| Compound | Space group | System | Theory | Remark | Surface formation energy [J/m2] |
|---|---|---|---|---|---|
| (010) ordered Cd0.8Hg0.2Se0.2Te0.8 surface | Cm, #8 | 9.1 Å film | r2SCAN+D3(BJ)+SOC | doubtful: it includes the strain energy of another functional's geometry | 0.34 |